[HISS] (10-10) BaInRh2 surface [P63/mmc, no. 194], d_slab = 12.0 Å (remark: doubtful): electron work function = 2.85 eV
[r2SCAN+SOC] NiPdScSi3 [C2/m, no. 12], platinum incorporated on the palladium sublattice, substitution level 1/8: mean density of states in a window of roughly ±0.4 eV centred on EF = 0.359 states/eV per atom
[hybrid DFT (HSE06)] (100) Au3BaGe surface [I4mm, no. 107], d_slab = 9.5 Å (remark: doubtful: it includes the strain energy of another functional's geometry): surface energy γ = 0.63 J/m²
[MACE-MPA-0 (machine-learned potential)] AlNi2P [P21/c, no. 14]: Hill shear modulus = 59.31 GPa, polycrystalline Young's modulus (Hill) = 156.4 GPa, ν (Hill average) = 0.318, polycrystalline longitudinal sound velocity = 6.189 km s⁻¹, S-wave velocity of the polycrystalline material = 3.195 km s⁻¹, θD^el = 458.6 K
[hybrid DFT (HSE06)] (10-11) AlGa2La4 surface [R-3m, no. 166], d_slab = 13.3 Å: calculated Eg = 0.00 eV
[r2SCAN+SOC] InMgScZn [F-43m, no. 216], gold incorporated on the magnesium sublattice, substitution level 1/8: mean density of states in a window of roughly ±0.4 eV centred on EF = 0.347 states/eV per atom
[DFT (LDA)] PdCu3 [P63/mmc]: mean density of states in a window of roughly ±0.4 eV centred on EF = 0.347 states/eV per atom
[DFT (r2SCAN)] (100) Ni6RhW surface [I4/mmm, no. 139], d_slab = 9.1 Å: magnetic moment per atom = 0.24 μB per atom
[PET-OMat-S (machine-learned potential)] Co2Cu3PdSn2 [Fmmm, no. 69]: cell volume per atom = 14.3 Å3/atom
[N12] (0001) Co3Ni2 surface [R-3m, no. 166], d_slab = 10.0 Å: mean density of states in a window of roughly ±0.2 eV centred on EF = 1.260 states/eV per atom, spin polarization near EF = -77.22 %, largest local spin magnetic moment μ_spin = 1.624 μ_B
[DFT (LDA)] Cd5Rh2 [Pbam, no. 55]: mean density of states in a window of roughly ±0.4 eV centred on EF = 0.409 states/eV per atom
[hybrid DFT (HSE06)] Hg2MgTe4Zn [R3m, no. 160], bromine incorporated on the tellurium sublattice (next to 3 Hg and 1 Zn), substitution level 1/16: calculated max. energy gap near EF = 0.622 eV, calculated HOMO-LUMO gap = 0.000 eV